Calculated properties

Crystal  Space group  Functional  Density of states at the Fermi energy [per eV per atom]
CaAgAl2  R-3m  r²SCAN  0.36
Y8PSe3S4  R-3m  r²SCAN  0.42
orthorhombic Nb2VSi6  C222  r²SCAN  0.41
rhombohedral SrBiF6  R-3m  r²SCAN+rVV10  0.15